Sr2HfTiO6 (#123), +1.2% uniaxial strain along [001] by DFT (PBEsol) => lattice parameter a 5.627 Å, lattice parameter c 4.067 Å, theoretical density 6.416 g/cc, avg. NN distance r_NN 2.141 Å, minimum first-shell distance around O 1.936 Å, longest O bond length in the first coordination shell 2.043 Å
MoSe2, sheet, -1% biaxial strain in its plane by HSE06@PBE => ionization potential 5.37 eV
GeSi3O8 (C2/m), -1.6% biaxial strain in the (001) plane by DFT (PBEsol) => mean atomic volume 8.1 A^3/atom
PbCdSnTe3 (#8), +1.5% uniaxial strain along [100] by PET-OMat-S (machine-learned potential) => mean atomic volume 33.1 A^3/atom